monolayer PbI2 on Rh(111) by r2SCAN+rVV10 => unrelaxed work of separation W_sep 0.686 J m⁻², interfacial separation d_int 2.76 Å, contact work function 5.30 eV, ΔE_vac on adding the sheet -1.01 eV
1L-antimonene on an Ag(110) electrode by r2SCAN+rVV10 => unrelaxed work of separation W_sep 0.913 J m⁻², interfacial separation d_int 2.39 Å, contact work function 4.19 eV, ΔE_vac on adding the sheet -0.0679 eV
1L-GeSe on an Ag(100) electrode by r2SCAN+rVV10 => unrelaxed work of separation W_sep 0.912 J m⁻², interfacial separation d_int 2.65 Å, contact work function 4.27 eV, ΔE_vac on adding the sheet -0.0804 eV
1L-HfS₂ on a PtTe electrode by r2SCAN+rVV10 => unrelaxed work of separation W_sep 0.283 J m⁻², interfacial separation d_int 3.39 Å, contact work function 4.79 eV, ΔE_vac on adding the sheet 0.370 eV
1L-SnO on a Nb(110) electrode by r2SCAN+rVV10 => unrelaxed work of separation W_sep 1.57 J m⁻², interfacial separation d_int 2.50 Å, contact work function 4.70 eV, ΔE_vac on adding the sheet -0.864 eV
monolayer SnS2 on Pd(111) by r2SCAN+rVV10 => unrelaxed work of separation W_sep 1.92 J m⁻², interfacial separation d_int 2.00 Å, contact work function 5.32 eV, ΔE_vac on adding the sheet -0.0230 eV
1L-arsenene on a NiTe₂ electrode by r2SCAN+rVV10 => unrelaxed work of separation W_sep 0.284 J m⁻², interfacial separation d_int 3.36 Å, contact work function 4.65 eV, ΔE_vac on adding the sheet -0.175 eV
monolayer SnS2 on Mo(110) by r2SCAN+rVV10 (remark: the sheet didn't stay whole) => unrelaxed work of separation W_sep 7.71 J m⁻², interfacial separation d_int 1.69 Å, contact work function 4.57 eV, ΔE_vac on adding the sheet 1.34 eV